Calculated properties

Calculations on tetragonal yttrium titanium tantalate (space group P42nm, No. 102) with r²SCAN yield a calculated energy gap of 2.67 eV. With r²SCAN, we obtain for PdPtSi2 (space group P4mm) an average volume per atom of 14.4 A^3/atom.